Calculated properties

Within PBEsol ΔSCF on r2SCAN+rVV10 geometries, a C atom (in C8H13HfO; bonded to 3 C and Hf) of the adsorbed product of the step O-H* + Hf(MeCp)2Me(OMe) → O-Hf(MeCp)Me(OMe)* + MeCpH on α-cristobalite SiO2(101) with 4.9 single silanols per nm² (coverage 0.61 per nm²) (remark: not checked against measurements; the product may have lower forms) is found to have a core-level C 1s binding-energy shift (relative to C bonded to 3 C and Hf in gaseous Hf(MeCp)2Me(OMe)) of 0.33 eV.